Calculated properties

r²SCAN+rVV10 predicts that monoclinic Mg2Sn2As3P [C2, no. 5] has a net magnetic moment of 0.0 μB per atom.

r²SCAN+rVV10 predicts that rhombohedral potassium thallium lanthanum selenide (K3TlLa4Se8) [R-3m, no. 166] has a net magnetic moment of 0.0 μB per atom.

HSE06 hybrid DFT predicts that monoclinic potassium scandium iridium oxide (K15Sc7Ir8O30) [C2/m, no. 12] has a net magnetic moment of 0.0 μB per atom.

GGA-PBEsol gives tetragonal calcium silver chromium oxide (CaAg2CrO5) [I4/mcm, no. 140] a net magnetic moment of 0.0 μB per atom.